(100) ZrGa2Al surface in No. 119, 5.8 Å thick by MS-B86bl => calculated band gap 0.00 eV
(11-20) SrPd2In surface in No. 166, 11.5 Å thick by HSE => calculated band gap 0.00 eV
In3Ga5P2Sb6 in No. 25, neutral Ga_Sb (site 3 of 6), 32-atom supercell, referenced to the pure elements by OFR2 (remark: doubtful: it includes the strain energy of another functional's geometry) => energy of formation 1.07 eV
(100) Ti2PtNi2 surface in No. 127, 13.4 Å thick by GGA-PBEsol => surface energy 2.53 J/m2
Pb3S2Br2, (001)-oriented film, thickness t ≈ 8 Å (ordered-cell indices) by r²SCAN => calculated band gap 2.14 eV
Y6CoCu5 in Immm, (001) surface, 21.6 Å film by LDA (remark: doubtful: it includes the strain energy of another functional's geometry) => surface energy 1.24 J/m2
Ga2Al5N7 in No. 12, O_N (next to 5 Al and 1 Ga), doped with 14.3% oxygen by WC => calculated widest DOS gap near the Fermi level EF 2.149 eV, calculated energy gap between occupied and unoccupied states 0.000 eV
MnFe4 in R-3m, (0001) surface, 12.1 Å film by GGA-PBEsol => average nearest-neighbour interatomic distance 2.343 Å, film thickness (nucleus to nucleus) 10.95 Å, minimum distance between any two atoms 2.292 Å
Na3Ca2BiO6 in Fddd, neutral Ca interstitial, 24-atom cell, from the pure elements by GGA-PBEsol => energy of formation -2.05 eV
La10Ge3As3 in No. 157, neutral H_i, supercell of 48 atoms by HSE => density of states within about 0.4 eV of the Fermi energy 0.706 states/eV per atom
Ga3Al3As2Sb4 in No. 25, neutral As_i, 24-atom supercell, referenced to the pure elements by GGA-PBEsol (remark: doubtful) => energy of formation 2.03 eV
2H-MoS2, Br_S, 1 out of 16 by r2SCAN+D3(BJ) => cell parameter a 3.180 Å, c-axis lattice parameter 12.42 Å, average bond length at the dopant site (3 nearest neighbors) 2.643 Å, lattice volume change on a per-atom basis 1.383 %
ScMnFe4 in No. 216, neutral Fe_Mn, supercell of 24 atoms by GGA-PBEsol => density of states within about 0.4 eV of the Fermi energy 0.967 states/eV per atom, degree of spin polarisation around EF 23.20 %, net spin magnetization integrated over the cell 38.36 μ_B, maximum local spin moment 3.234 μ_B
(100) Pb4SnS5 surface in No. 12, 12.0 Å thick by HISS+SOC => calculated smallest valence-to-conduction band gap at the same k-point 1.413 eV
BeCd3S4 in I-42m, (100) surface, 5.6 Å film by HSEsol => calculated smallest valence-to-conduction band gap at the same k-point 1.330 eV
Cu4Mg2SiGeSe3S5 in No. 8 by SCAN (remark: doubtful: it includes the strain energy of another functional's geometry) => energy relative to the composition-weighted average of Cu4Mg2SiGeS8 and Cu4Mg2SiGeSe8 in their Amm2 forms 5.818 meV atom⁻¹